* amorphous InGaZnO4 of low density (5.53 g/cm³), Zn atom (bonded to 4 O; 3.64 Å from the defect) at an O vacancy (charge 0; the missing O was bonded to 3 In; nearest metals In at 1.8 Å, In at 2.3 Å, In at 2.3 Å, Ga at 3.6 Å and Zn at 3.6 Å): r2SCAN (remark: such values missed their lab check; a learned potential made the glass; the sign means little, as η is near 1) ⁶⁷Zn quadrupole coupling C_Q (eQV_zz/h) -33.3 MHz, electric-field-gradient (EFG) asymmetry η 0.98